GFN1-xTB (tight binding) predicts that Zr2S (P63/mmc, no. 194) (-1.5% uniaxial strain parallel to [0001]) has a minimum optical phonon frequency ω_min at the Γ point (imaginary modes negative) of 41.72 1/cm. DFT-r2SCAN gives Cu3TaS3Te (R3m) an average volume per atom of 22.0 A^3/atom. DFT-r2SCAN predicts that BiO2 (C2/c) (+3% uniaxial strain along [001], other dimensions held) has a total energy per atom referenced to zero strain of 6.665 meV per atom and a uniaxial stress (tension positive) of 4.876 GPa. MEAM (force field) gives Nb5Fe (P4/mmm, no. 123) ((001) in-plane biaxial strain of +0.8%) an average volume per atom of 16.9 A^3/atom.